polar orthorhombic (Pca21) ZrO2 with Sn on 12.5% of the cation sites, fully relaxed, one Zr28Sn4O64 special quasirandom structure (SQS), single-domain, x_1 along the long axis and x_3 along P, with P referenced to fluorite
functional: r2SCAN+rVV10
remark: not checked against measurements
stiffness tensor element c11: 269 GPa
stiffness tensor element c22: 368 GPa
stiffness tensor element c33: 349 GPa
stiffness tensor element c23: 106 GPa
stiffness tensor element c13: 53 GPa
stiffness tensor element c12: 101 GPa

amorphous In-Ga-Zn oxide (In:Ga:Zn = 1:1:4), O atom (bonded to 1 In and 2 Ga at 1.83 to 2.18 Å), defect-free, quenched sample 4
functional: r2SCAN with semicore states
remark: such values missed their lab check; a learned potential made the glass
¹⁷O quadrupolar coupling constant C_Q: 4.88 MHz